Computed values

| Formula | System | Functional | Outward normal displacement of I at t = 20.59 fs [Å] | Outward normal displacement of I at t = 44.79 fs [Å] | Outward normal displacement of I at t = 73.39 fs [Å] | Outward normal displacement of I at t = 108.59 fs [Å] | Outward normal displacement of I at t = 159.19 fs [Å] |
|---|---|---|---|---|---|---|---|
| H/Si(111) (initially one H atop each surface Si) with 2.6 × 10¹⁴ cm⁻² of the H replaced by I | recoil ejection of I from the surface, PKA: outermost I with 1 I–Si bond to the surface, E_PKA = 4.287 eV, direction: outward normal, cell: 1.15 nm², temperature: 0 K, one trajectory | r2SCAN molecular dynamics | 0.51 | 1.03 | 1.53 | 2.00 | 2.51 |